Formula; System; Method; Remark; Isotropic component of the aluminum-27 hyperfine interaction [MHz]; ²⁷Al anisotropic hyperfine constant b (A∥ = a + 2b) [MHz]
wurtzite AlN; nearest-neighbor Be_{Al}–S_{N} pair, charge +1, spin 1/2, about Cs symmetry, nucleus: Al with 4 N at 1.89 to 1.90 Å, 1.9 Å from the atom with the most spin; DD-PBE0 on HSE06 geometries; the isotropic part lacks core polarization; -26.8; 0.83